Calculated properties

Calculations on Si4GeSn3 (space group Pmm2) with DFT (PBE) yield a cell volume per atom of 26.2 Å³/atom. With DFT (PBE), we obtain for TiSi (space group Cmmm) a cell volume per atom of 14.6 Å³/atom. With CHGNet 0.3.0 (machine-learned potential), we obtain for ZnMg2O3 (space group P-3m1) a cell volume per atom of 9.8 Å³/atom. With DFT (PBEsol), we obtain for Co2Fe (space group P-3m1) a cell volume per atom of 10.7 Å³/atom. Calculations on AlCuNi (space group P3m1) with DFT (PBEsol) yield a cell volume per atom of 12.1 Å³/atom. With PET-OMAD-S (machine-learned potential), we obtain for Al2SrSi2 (space group P-3m1) a cell volume per atom of 22.1 Å³/atom. With PET-OMat-S (machine-learned potential), we obtain for NbTiGe4 (space group Amm2) a cell volume per atom of 16.6 Å³/atom. Calculations on WMoC (space group P3m1) with PET-MAD-S 1.6 (machine-learned potential) yield a cell volume per atom of 12.5 Å³/atom.